First-principles data

With r2SCAN-D4//ωB97X-D3(BJ), we obtain for the gas-phase abstraction Cu(P(CH3)3)Cp + Cl → Cu(P(CH2)(CH3)2)Cp + HCl (remark: the same calculation in ωB97M-V missed its lab check on activation energies; the saddle lies below the separated products) an activation enthalpy at 298 K (from separated reactants, doublet path) of -86.4 kJ/mol.
Calculations on the exchange reaction BHCl2(g) + SiH4(g) → BH2Cl(g) + SiH3Cl(g) with CCSD(T)//ωB97X-D3(BJ) (remark: not checked against measurements) yield an activation enthalpy at 298 K (from separated reactants, singlet path) of 90.5 kJ/mol.